DFT results

With HSE06, we obtain for orthorhombic Sr₄Pt₃P (Pmm2) a lowest zone-center optical phonon frequency (negative if imaginary) of 36.77 cm^-1.

With HSE03, we obtain for Hf3Ge2 (P4/mbm) a D(E) averaged from about 0.2 eV below to about 0.2 eV above E_F of 0.535 states/eV per atom.